DFT results

| compound | system | functional | remark | initial-state average ICOHP of the back bonds to O left unbroken, for surface Zr that gains 1 added Cl neighbors [eV] | mean ICOHP of the intact Zr–O back bonds after modification, for surface Zr bonded to 1 added Cl [eV] |
|---|---|---|---|---|---|
| hydroxylated m-ZrO₂(001) (7.5 bridging OH/nm²) after adsorption of 1.9 HCl/nm² | 1.07 nm² cell | r²SCAN+rVV10 | from a provisional projection | -4.60 | -4.13 |